Computed values

We ran PBE+D3(BJ) on Sn5S3Se7 (Cm) (+1.6% biaxial strain in the (010) plane) (remark: doubtful) and found that its directionally averaged hole effective mass (harmonic mean) is 0.381 m₀. We ran RPBE on sodium potassium vanadium fluoride (Na2KVF6) (Fm-3m, cubic) and found that its D(E) averaged from about 0.2 eV below to about 0.2 eV above E_F is 0.752 states/eV per atom, its spin polarisation of the electronic states near the Fermi level is 100 % and its largest atomic spin magnetic moment is 1.861 μ_B.